Mo at the (11-21)[1-100] symmetric tilt grain boundary of hcp Ru, one solute atom per 0.84 nm² by r²SCAN (remark: this method missed its lab check) → segregation energy from a substitutional site in bulk Ru (negative if bound) (most stable site) -0.19 eV